Calculated properties

Formula	Space group	Case	Method	Remark	Initial-state chemical shift of the Al 2p binding energy with respect to the defect-free host, averaged over 3 atoms located 2.4 Å from the center of the defect [eV]	Initial-state chemical shift of the Al 2p binding energy with respect to the defect-free host, averaged over 3 atoms located 3.9 Å from the center of the defect [eV]	Initial-state shift in Al 2p core-electron binding energy (ΔCEBE) from its perfect-crystal value, for a single atom 4.0 Å from the defect center [eV]
wurtzite AlN	P63mc	C on N's site next to Ti on Al's site, charge 0	r²SCAN	such values missed their lab check, which had only other elements	-0.32	0.11	0.00